[r2SCAN] hafnium titanium nickel antimonide (Hf3Ti3NiSb2) [P-62m]: occupation n_5d per Hf atom = 3.3, E_F-referenced center of mass of the occupied Hf 5d partial DOS = -2.06 eV, occupation n_3d per Ti atom = 2.9, E_F-referenced center of mass of the occupied Ti 3d partial DOS = -1.43 eV, occupation n_3d per Ni atom = 8.7, E_F-referenced center of mass of the occupied Ni 3d partial DOS = -2.64 eV
[r2SCAN+rVV10] C24H34Cl2N4NiO4P2S4 [P-1]: occupation n_3p per S atom = 4.5, occupied S 3p band centre relative to the VBM = -2.59 eV, occupation n_3p per Cl atom = 5.1, occupied Cl 3p band centre relative to the VBM = -4.20 eV
[r2SCAN+U] cesium chromium titanium fluoride (CsCrTiF6) [C2]: occupation n_5p per Cs atom = 6.0, occupied Cs 5p band centre relative to the VBM = -9.28 eV, occupation n_3d per Cr atom = 4.3, occupied Cr 3d band centre relative to the VBM = -1.78 eV, occupation n_3d per Ti atom = 2.0, occupied Ti 3d band centre relative to the VBM = -4.16 eV
[r2SCAN+rVV10] TlCuPu2Se4 [Cmcm]: occupation n_5f per Pu atom = 5.3, occupied Pu 5f band centre relative to the VBM = -0.90 eV, occupation n_4p per Se atom = 4.5, occupied Se 4p band centre relative to the VBM = -3.06 eV
[r2SCAN] yttrium manganese ruthenium carbide (YMnRuC2) [I-4m2]: occupation n_4d per Y atom = 2.0, E_F-referenced center of mass of the occupied Y 4d partial DOS = -3.40 eV, occupation n_3d per Mn atom = 5.6, E_F-referenced center of mass of the occupied Mn 3d partial DOS = -3.13 eV, occupation n_4d per Ru atom = 6.8, E_F-referenced center of mass of the occupied Ru 4d partial DOS = -3.96 eV
[r2SCAN] AgSnO(PO4) [C2/c]: occupation n_4d per Ag atom = 9.9, occupied Ag 4d band centre relative to the VBM = -1.20 eV, occupation n_5s per Sn atom = 0.6, occupied Sn 5s band centre relative to the VBM = -8.40 eV, occupation n_5p per Sn atom = 0.9, occupied Sn 5p band centre relative to the VBM = -6.18 eV
[r2SCAN] cesium sodium gold fluoride (Cs2NaAu3F12) [R-3]: occupation n_5p per Cs atom = 6.0, occupied Cs 5p band centre relative to the VBM = -4.89 eV, occupation n_5d per Au atom = 8.6, occupied Au 5d band centre relative to the VBM = -2.62 eV, occupation n_2p per F atom = 5.6, occupied F 2p band centre relative to the VBM = -2.61 eV
[r2SCAN] Y-Hf-Zn compound Y2Hf3Zn2 [R3m]: occupation n_4d per Y atom = 2.4, E_F-referenced center of mass of the occupied Y 4d partial DOS = -1.76 eV, occupation n_5d per Hf atom = 3.2, E_F-referenced center of mass of the occupied Hf 5d partial DOS = -1.60 eV, occupation n_3d per Zn atom = 9.9, E_F-referenced center of mass of the occupied Zn 3d partial DOS = -7.31 eV
[r2SCAN+rVV10] hafnium chloride (HfCl4) [P2/c]: occupation n_5d per Hf atom = 2.4, occupation n_3p per Cl atom = 5.3, occupied Cl 3p band centre relative to the VBM = -1.59 eV
[r2SCAN] Nb2NiS4 [C2/m]: occupation n_3d per Ni atom = 8.6, E_F-referenced center of mass of the occupied Ni 3d partial DOS = -2.67 eV, occupation n_4d per Nb atom = 4.1, E_F-referenced center of mass of the occupied Nb 4d partial DOS = -3.20 eV, occupation n_3p per S atom = 4.5, E_F-referenced center of mass of the occupied S 3p partial DOS = -4.19 eV
[r2SCAN+rVV10] C6H8N2O2S [P-1]: occupation n_2p per C atom = 2.6, occupied C 2p band centre relative to the VBM = -5.28 eV, occupation n_1s per H atom = 0.7, occupied H 1s band centre relative to the VBM = -5.14 eV, occupation n_2p per O atom = 4.6, occupied O 2p band centre relative to the VBM = -3.53 eV
[r2SCAN] Zn7O2(AsO6)(AsO4) [Imma]: occupation n_3d per Zn atom = 9.9, occupied Zn 3d band centre relative to the VBM = -5.08 eV, occupation n_4s per As atom = 0.6, occupied As 4s band centre relative to the VBM = -10.50 eV, occupation n_4p per As atom = 1.2, occupied As 4p band centre relative to the VBM = -6.57 eV
[r2SCAN] Ni2AuSe3 [P-3m1]: occupation n_3d per Ni atom = 8.7, E_F-referenced center of mass of the occupied Ni 3d partial DOS = -2.03 eV, occupation n_5d per Au atom = 9.7, E_F-referenced center of mass of the occupied Au 5d partial DOS = -3.44 eV, occupation n_4p per Se atom = 4.4, E_F-referenced center of mass of the occupied Se 4p partial DOS = -3.51 eV
[r2SCAN+rVV10] C17H8Fe2O5 [P-1]: occupation n_2p per O atom = 4.4, occupied O 2p band centre relative to the VBM = -6.44 eV
[r2SCAN+rVV10] ordered Ga0.8Al0.2Sb [R3m]: occupation n_4s per Ga atom = 1.1, occupied Ga 4s band centre relative to the VBM = -6.97 eV, occupation n_4p per Ga atom = 2.0, occupation n_3p per Al atom = 1.9, occupation n_5s per Sb atom = 1.4, occupied Sb 5s band centre relative to the VBM = -9.66 eV
[r2SCAN+rVV10] NiCoTe4 [C2/m]: occupation n_5p per Te atom = 4.2, E_F-referenced center of mass of the occupied Te 5p partial DOS = -3.51 eV
[r2SCAN] lithium barium chloride (LiBaCl3) [Pm-3m]: occupation n_5p per Ba atom = 6.0, occupied Ba 5p band centre relative to the VBM = -11.31 eV, occupation n_3p per Cl atom = 5.8, occupied Cl 3p band centre relative to the VBM = -1.31 eV
[r2SCAN+rVV10] CsMgAsCl6 [P312]: occupation n_5p per Cs atom = 6.0, occupied Cs 5p band centre relative to the VBM = -6.60 eV, occupation n_4s per As atom = 2.0, occupied As 4s band centre relative to the VBM = -8.83 eV, occupation n_4p per As atom = 2.2, occupation n_3p per Cl atom = 5.5
[r2SCAN] Sc-Cd-Al compound Sc4Cd3Al [P4/mmm]: occupation n_3d per Sc atom = 2.0, E_F-referenced center of mass of the occupied Sc 3d partial DOS = -1.52 eV, occupation n_4d per Cd atom = 9.9, E_F-referenced center of mass of the occupied Cd 4d partial DOS = -9.04 eV, occupation n_3p per Al atom = 2.7, E_F-referenced center of mass of the occupied Al 3p partial DOS = -2.49 eV
[r2SCAN] Sr-Zn-In-Al compound SrZn2InAl [I4mm]: occupation n_3d per Zn atom = 10, E_F-referenced center of mass of the occupied Zn 3d partial DOS = -7.44 eV, occupation n_5s per In atom = 1.5, E_F-referenced center of mass of the occupied In 5s partial DOS = -5.69 eV, occupation n_5p per In atom = 3.1, E_F-referenced center of mass of the occupied In 5p partial DOS = -2.21 eV
[r2SCAN] Nb-Co-In compound NbCo3In2 [P4/mmm]: occupation n_4d per Nb atom = 4.4, E_F-referenced center of mass of the occupied Nb 4d partial DOS = -2.64 eV, occupation n_3d per Co atom = 7.8, E_F-referenced center of mass of the occupied Co 3d partial DOS = -2.23 eV, occupation n_5s per In atom = 1.1, E_F-referenced center of mass of the occupied In 5s partial DOS = -6.64 eV
[r2SCAN] yttrium nickel platinum silicide (Y2Ni3PtSi4) [P-4m2]: occupation n_3p per Si atom = 3.0, E_F-referenced center of mass of the occupied Si 3p partial DOS = -3.88 eV
[r2SCAN] LaNiIn4 [Pmma]: occupation n_5s per In atom = 1.1, E_F-referenced center of mass of the occupied In 5s partial DOS = -5.85 eV, occupation n_5p per In atom = 2.0, E_F-referenced center of mass of the occupied In 5p partial DOS = -3.40 eV
[r2SCAN] Ca-Pt-Zn compound Ca2Pt4Zn5 [Fmmm]: occupation n_5d per Pt atom = 9.4, E_F-referenced center of mass of the occupied Pt 5d partial DOS = -3.07 eV, occupation n_3d per Zn atom = 10, E_F-referenced center of mass of the occupied Zn 3d partial DOS = -7.40 eV